First-principles data

Within r2SCAN+rVV10, P63/mmc Ta2GaC(0001) on Fm-3m SrO(100) is found to have a shortest nearest-neighbor distance across the interface of 2.09 Å and an interface dipole (ID) of 4.62 eV.
a film of Im-3m Fe (111) on Fm-3m Li<sub>2</sub>Te (111) was studied in r2SCAN+rVV10 with HSE06 band edges (remark: this method failed a lab check: a barrier's change between two metals on one substrate), where its Φ<sub>Bn</sub> equals 0.878 eV and its Φ<sub>Bp</sub> equals 2.04 eV.